Ge1 P6 Si5 [#8] was studied in rVV10, where its theoretical Eg equals 0.29 eV. Ge1 Sb4 Se7 [#164] ([1-100]–[0001] shear strain: +3%) was studied in HSE06, where its theoretical Eg equals 0.37 eV. Mo1 N2 Ta1 [#174] was studied in HSE06, where its theoretical Eg equals 0.00 eV. Within DD-PBE0+SOC, Au1 Br3 Cs2 Rb2 [#65] is found to have a theoretical Eg of 5.18 eV. Within HSE12s, Sn2GeSi [P3m1] (-0.75% biaxial strain in the (11-20) plane) is found to have a theoretical Eg of 0.00 eV. Within r2SCAN, Ir1 Ni2 Pt1 Si2 [#99] is found to have a theoretical Eg of 0.00 eV. Within r2SCAN, In3 P1 Te4 Zn1 [#1] is found to have a theoretical Eg of 1.22 eV. Within HSE12s, CaAg5In [I-4m2] is found to have a theoretical Eg of 0.00 eV. Within HSE06, Ba2 In1 O6 Os1 [#225] (remark: not the ground state) is found to have a theoretical Eg of 2.26 eV. Within HSE06, Ba2AuSb [Amm2] is found to have a theoretical Eg of 0.00 eV. Ba2 Bi1 O6 Os1 [#148] (ε_[1-100] = -1.5%, uniaxial) was studied in B3LYP (remark: not the ground state; doubtful: the cells may differ in a second way, such as a distortion that only some of them made, so their differences needn't come from the stated change), where its theoretical Eg equals 2.30 eV. Au1 In3 Ni2 [#65] was studied in PBEsol+DMFT, where its theoretical Eg equals 0.00 eV.